Computed values

Crystal; Symmetry; System; Theory; Remark; Result
Nb(110) with 3.3 F/nm² on the terrace; -; etch step *NbF3 + *F → NbF4(g) (the Nb is an adatom, and takes F from the terrace), lateral cell area of 1.23 nm²; rev-vdW-DF2//r²SCAN+rVV10; "not checked against measurements; a higher saddle may lie on the way; the initial surface has a lower form; the open-shell product is less sure"; max_(i<j) (Ej − Ei) along the reaction path, including desorption 3.20 eV
gas-phase DEA reaction WBr4 + e⁻ → WBr3⁻ + Br; -; -; ωB97M-V//ωB97X-D3(BJ); not checked against measurements; thermochemical threshold Eth(0 K) 1.03 eV
gas-phase reaction ZrF4(PMe3) → ZrF4 + PMe3; -; -; r²SCAN-D4//PBE0-D3(BJ); not checked against measurements; bond dissociation enthalpy at 298 K 80.5 kJ/mol
monoclinic ZrO2; P21/c; As on Zr's site, charge -1, atom: As with 3 O at 1.82 to 1.86 Å, part of the defect; HSE06 ΔSCF on r²SCAN geometries; such values missed their lab check; As 3d core-level shift with respect to As_Zr in the +1 charge state -1.66 eV